First-principles data

clean Cu(111) surface, reaction Co(CO)3(NO) → Co(CO)3* + NO*, 0.88 nm² periodic slab model by r2SCAN+rVV10 (remark: this method missed its lab check on barriers; a structure isn't fully relaxed) -> barrier height measured from the adsorbed state 0.35 eV, transition-state level, with the zero of energy at the separated reactants -0.76 eV
SiC (P63mc), Sn on Si's site at the quadruple Shockley stacking fault (4,4) on (0001), 4H polytype, Zhdanov numbers counted towards the Si face, charge 0 by HSE06 on r2SCAN geometries (VASP) (remark: not checked against measurements) -> ΔE$_{seg}$ = E(site nearest fault plane) − E(bulk hexagonal site) -0.002 eV
indium gallium oxide (amorphous, 1 In per 1 Ga), O atom (bonded to 3 In at 2.06 to 2.12 Å), no defects, quench #1 by HSE06 on r2SCAN geometries (remark: such values missed their lab check; a learned potential made the glass) -> C_Q (e²qQ/h) of ¹⁷O 4.85 MHz
the gas-phase dissociative electron attachment e⁻ + HN3 → NNN + H⁻, parent molecule: hydrazoic acid by B2GP-PLYP-D3(BJ)//ωB97X-D3(BJ) (remark: not checked against measurements) -> thermochemical threshold E$_{th}$(0 K) 3.32 eV
gaseous PtBr2(CO)2⁻, doublet, anion of: dibromodicarbonylplatinum by ωB97X-D3(BJ) -> zero-point vibrational energy 0.457 eV, lowest vibrational frequency in the harmonic approximation 34 cm⁻¹, highest harmonic frequency 2146 cm⁻¹
a-InGaZnO$_{4}$ (cooling rate 270 K/ps), In atom (neighbours O at 2.10, 2.13, 2.15 and 2.17 Å; nearest metal Zn at 3.15 Å; 1.93 Å from the defect) with the most spin in its sphere at an O vacancy (charge +1; the missing O was bonded to 2 In, 1 Ga and 1 Zn; nearest metals In at 1.9 Å, Zn at 2.3 Å, In at 2.8 Å, Ga at 3.3 Å and Ga at 3.4 Å) by HSE06 on r2SCAN geometries (remark: not checked against measurements; a learned potential made the glass; it may ionize in a larger cell; this method's Ga and In couplings were 30 to 70% too small in two measured radicals; the isotropic part lacks core polarization; this form is never the stable one in HSE06) -> A$_{iso}$(¹¹⁵In) 4848 MHz, principal value of A(¹¹⁵In) with the smallest magnitude 4763 MHz, ¹¹⁵In A-tensor principal value (middle by absolute value) 4771 MHz, ¹¹⁵In A-tensor principal value (largest by absolute value) 5010 MHz
amorphous In2O3, O atom (bonded to 4 In at 2.12 to 2.40 Å), defect-free, quenched sample 3 by LAK on r2SCAN geometries (remark: such values missed their lab check; a learned potential made the glass) -> C_Q (e²qQ/h) of ¹⁷O -2.34 MHz
perovskite-type BaTiO$_{3}$ in which zirconium replaces 7 of the titanium atoms in 8 formula units, SQS, no configurational averaging, zero stress, space group: P1, pseudocubic axes: a ≤ b ≤ c by r2SCAN+rVV10 (remark: not checked against measurements; its symmetry isn't settled) -> cell parameter a 4.170 Å, b 4.170 Å, lattice parameter c 4.170 Å, V per formula unit 72.52 Å³, average cation–anion–cation bond angle between linked octahedra 178.3 °
a-HfO$_{2}$ (6.7 OH/nm²) bearing O-MoO$_{2}$Cl* from O-H* + MoO$_{2}$Cl$_{2}$ → O-MoO$_{2}$Cl* + HCl, reaction MoO2Cl* + H2 → MoHO2* + HCl, 1.19 nm² surface unit cell, gas-phase pressure of 10 Pa by transition-state theory on HSE06-D3(BJ)//r2SCAN+rVV10 (remark: not checked against measurements; no saddle was found; one patch of a glass that a learned potential made) -> log₁₀ of the net reaction rate per surface site (s⁻¹) at 150 °C, side reactions ignored -11.9, log₁₀ of the net reaction rate per surface site (s⁻¹) at 250 °C, side reactions ignored -9.0, log₁₀ of the net reaction rate per surface site (s⁻¹) at 350 °C, side reactions ignored -7.0, log₁₀ of the net reaction rate per surface site (s⁻¹) at 450 °C, side reactions ignored -5.5
amorphous Si$_{3}$N$_{4}$ with surface densities of 4.3 NH$_{2}$ and 4.3 NH per nm², reaction [C2H3O2]* + WCl5 → Cl* + [C2H3O2]WCl4 at a full inhibitor layer of acetic acid (bound by AcOH + NH2* → C2H3O2* + NH3; 4.3 per nm²), less one molecule per cell,, 1.16 nm² periodic slab model by HSE06-D3(BJ)//r2SCAN+rVV10 (remark: not checked against measurements; its edge-sharing tetrahedra may be unusually reactive; one patch of a glass that a learned potential made; the slab has a lower form) -> transition-state level, with the zero of energy at the separated reactants 0.77 eV, barrier height measured from the adsorbed state 2.07 eV, final-state energy with products adsorbed, relative to reactants at infinite separation -0.73 eV, net reaction energy with reactants and products at infinite separation -0.18 eV
Pb atom inserted into amorphous InGaZnO$_{4}$, +4 charge state, Fermi level at the middle of the gap, averaged over supercells using the most stable site in each by PBEsol on r2SCAN geometries (remark: not checked against measurements; a learned potential made the glass) -> heat of solution relative to bulk Pb -0.77 eV, E$_{sol}$ (ref. free Pb atom) -4.12 eV
OH-covered Cu$_{2}$O(100) (5.6 bridging OH per nm²), a model for native Cu oxide, tricarbonyl(trimethylenemethane)ruthenium adsorbed on a full inhibitor layer of butanethiol (bound by BuSH + OH* → C4H9S* + H2O; 5.6 per nm²), 1.43 nm² surface unit cell, gas-phase pressure of 10 Pa by transition-state theory on r2SCAN+rVV10 (remark: not checked against measurements; with estimated vibrations) -> log10 of the equilibrium site occupancy (fraction of sites) by the intact molecule at 250 °C, neglecting reactions -10.8